Within r²SCAN+rVV10, γ-In2Se3 [P6_1, No. 169] is found to have a density of 5.36 g/cm³, an energy above competing phases of -20 meV/atom and a cohesive energy of 3.35 eV/atom. In experiments on In2Se3 (orthorhombic), the density is 5.67 g/cm³. In experiments on In2Se3 (phase not stated), the cohesive energy is 3.05 eV per atom (heats of formation).
cubic ordered Mg0.75Cd0.25Te [P-43m, No. 215] was studied in r²SCAN+rVV10, where its density equals 4.29 g/cm³, its energy above competing phases equals 2 meV/atom and its cohesive energy equals 3.00 eV/atom.